Computed values

[HSE06] pyrite-type iridium oxide: DOS within ~0.4 eV of E_F = 0.541 states/eV per atom
[PBEsol] Ti3Rh2In3 (P-62m), Ta substituting for Ti, 1 in 9: DOS within ~0.4 eV of E_F = 0.688 states/eV per atom
[GFN1-xTB (tight binding)] TaW3S2Se6 (P3m1), neutral Se vacancy (site 2 of 6), 36-atom cell (remark: doubtful: the average over energy may be far from the value at the Fermi level itself, and can even change the other way): DOS within ~0.4 eV of E_F = 0.350 states/eV per atom
[HSE06] Ta2W2Mo3P7 (P3m1), Hf-on-W substitution (HfW) (site 1 of 2), 1 in 8: DOS within ~0.4 eV of E_F = 0.266 states/eV per atom
[r²SCAN] AgCu4 (P4/nmm), Co substituting for Cu (site 3 of 4), 6.25% Co: DOS within ~0.4 eV of E_F = 0.305 states/eV per atom, electron spin polarization in an energy window around E_F = -5.58 %, total magnetization of the cell = 1.88 μ_B, largest atomic spin magnetic moment = 1.932 μ_B
[PBEsol] BaLa2Se3 (P-3m1), neutral La-on-Ba antisite defect (LaBa), 24-atom cell: DOS within ~0.4 eV of E_F = 0.541 states/eV per atom
[LDA] Ti2SnS6 (P-31m), Bi-on-Ti substitution (BiTi), 1 in 6: DOS within ~0.4 eV of E_F = 0.297 states/eV per atom
[PBEsol] Mg4NbPd5 (P4/mmm), neutral Pd monovacancy (VPd) (site 2 of 3), 40-atom cell: DOS within ~0.4 eV of E_F = 0.407 states/eV per atom
[HSE12s] CaIrO3 (Cmcm), Ga substituting for Ir, 1 in 6: DOS within ~0.4 eV of E_F = 0.188 states/eV per atom
[PBEsol+D3(BJ)] Cs3Bi2 (C2/c), Sn-on-Bi substitution (SnBi), 25% Sn: DOS within ~0.4 eV of E_F = 0.826 states/eV per atom
[r²SCAN] CeSnS4 (P4/mmm): DOS within ~0.4 eV of E_F = 0.673 states/eV per atom
[LDA] BaIr2Ga9 (P6/mmm), neutral Ba-on-Ir antisite defect (BaIr), 24-atom cell: DOS within ~0.4 eV of E_F = 0.402 states/eV per atom